Calculated properties

We ran rev-vdW-DF2 on the band of the Si-H stretch of SiH bonded to Ge and two Si (2 modes per cell) at the reacting site before the step H* + H* → H2(g) (at two bonded surface atoms (Si-H and Ge-H)) on Si(110) with an adlayer of H (simulation cell of 1.3 nm²) (remark: not checked against measurements) and found that its infrared intensity (per cell, field normal to the surface) is 20 km/mol. We ran PBEsol on the band of the bend of OH bonded to Hf (2 modes per cell) at the reacting site after the step Hf-O-H* + SiH3(NiPr2) → Hf-O-SiH3* + HNiPr2 (earlier: HfCl4 binds at O-H and loses Cl as HCl, then H2O replaces the grafted group's Cl with OH, releasing HCl (three times)) on alpha-cristobalite SiO2 (101) surface carrying 4.9 × 10¹⁴ single silanols/cm² (simulation cell of 1.6 nm²) (remark: not checked against measurements; the product may have lower forms; less sure, as it couples to atoms that were held; rough, from few k-points) and found that its infrared intensity (per cell, summed over both in-plane directions) is 610 km/mol. We ran PBEsol on the band of the Si-N stretch of NH bonded to two Si (mixed with the rock of NH2 bonded to Si; bend of NH bonded to two Si; one mode per cell) on amorphous Si3N4 with 4.3 NH2 and 4.3 NH per nm² (1.2 nm² cell) (remark: not checked against measurements; one small patch, and a learned potential made the glass; less sure, as it couples to atoms that were held; rough, from few k-points) and found that its infrared intensity (per cell, summed over both in-plane directions) is 140 km/mol. When the band of the O-H stretch of OH bonded to two Al (the lower in wavenumber of 2 such; 2 modes per cell) at the reacting site before the step O-H* + HfCl4 → O-HfCl3* + HCl on (0001)-oriented α-Al2O3 with a hydroxylated surface (15.3 bridging OH sites/nm²) (simulation cell of 1.4 nm²) is calculated with PBEsol (remark: not checked against measurements; rough, from few k-points), the infrared intensity (per cell, summed over both in-plane directions) is 53 km/mol. We ran PBEsol on the band of the bend of OH bonded to two Hf (the lower in wavenumber of 2 such; one mode per cell) at the reacting site before the step Mo(CO)6 → Mo(CO)5* + CO on (-111) facet of monoclinic HfO2 hydroxylated to 2.3 terminal and 2.3 bridging OH sites per nm² (simulation cell of 1.3 nm²) (remark: not checked against measurements; rough, from few k-points) and found that its infrared intensity (per cell, summed over both in-plane directions) is 150 km/mol. When the band of the bend of OH bonded to Ge (4 modes per cell) at the reacting site before the step O-H* + SiMe3(NMe2) → O-SiMe3* + HNMe2 on Ge(100)-(2×1), with one OH and one H on each dimer, and every OH on the same side of the row (1.3 nm² cell) is calculated with rev-vdW-DF2 (remark: not checked against measurements), the infrared intensity (per cell, field normal to the surface) is 130 km/mol. We ran r2SCAN+rVV10 on the band of the antisymmetric Si-H stretch of SiH3 bonded to Si (one mode per cell) at the reacting site after the step SiH4(g) → SiH3* + H* (at the two atoms of one dimer (bare Si and bare Si)) on clean Si0.5Ge0.5(001)-2×1 (simulation cell of 2.5 nm²) (remark: not checked against measurements; this method's intensities are noisy on Si and Ge, and weak ones by twofold or more; the product may have lower forms) and found that its infrared intensity (per cell, field normal to the surface) is 1.3 km/mol. We ran r2SCAN+rVV10 on the band of the Mo-Cl stretch of Cl bonded to Mo (one mode per cell) at the reacting site after the step N-H* + MoO2Cl2 → N-MoO2Cl* + HCl on AlN(10-10), with one NH2 on each top Al and one H on each top N (0.9 nm² cell) (remark: not checked against measurements; the product may have lower forms; less sure, as it couples to atoms that were held) and found that its infrared intensity (per cell, field normal to the surface) is 7.4 km/mol.